CsLa<sub>2</sub>CAs [P4mm, no. 99] was studied in DFT-PBEsol, where its calculated density equals 4.481 g/cm3, its avg. NN distance r<sub>NN</sub> equals 2.833 Å, its unit-cell edge length a equals 5.038 Å, its cell length c equals 7.267 Å and its ⟨d<sub>NN</sub>⟩ (La site, 2-fold coordination) equals 2.554 Å.
Within PBE+D3(BJ), Al<sub>3</sub>As<sub>2</sub>Sb [I-4m2, no. 119] (uniaxial strain ε = +1.5% along [001]) (remark: doubtful) is found to have an effective mass of electrons of 0.13 m_0.
zinc blende cuprous chloride [F-43m, no. 216] (biaxially strained by +0.75% in the (110) plane) was studied in DFT-PBEsol, where its minimum optical phonon frequency ω<sub>min</sub> at the Γ point (imaginary modes negative) equals 177.9 cm⁻¹.
ordered Cd<sub>0.5</sub>Zn<sub>0.5</sub>Te [Cm, no. 8] (biaxially strained by +1.5% in the (001) plane) was studied in GLLB-SC, where its hole eff. mass (directional harmonic avg.) equals 0.255 m_0.
Within PBEsol+D3(BJ), CdHg<sub>2</sub>S<sub>3</sub> [Cm, no. 8] (biaxially strained by -2% in the (100) plane) is found to have an E(ε) − E(0) of 5.555 meV/atom and a mean in-plane stress (negative in compression) of -1.794 GPa.
Within DFT-PBE, PbCaFeTaO6 [F-43m] (at 9 GPa) (remark: doubtful) is found to have a unit-cell edge length a of 7.703 Å, a calculated density of 8.428 g/cm3, an avg. NN distance r<sub>NN</sub> of 2.060 Å, a shortest center-to-vertex distance in the O coordination polyhedron of 1.883 Å, a maximum distance from O to its first-shell neighbors of 1.969 Å and a ΔV/V<sub>0</sub> of -4.395 %.
Within DFT-r2SCAN, Ge7Sn [Cm] (remark: doubtful: it includes the strain energy of another functional's geometry) is found to have a ΔE<sub>f</sub> of 0.03 eV atom⁻¹.
Within DFT-PBE, Pb<sub>2</sub>SnSe<sub>3</sub> [Pmmm, no. 47] (external pressure of 3 GPa) is found to have a volume per atom of 25.3 A^3/atom.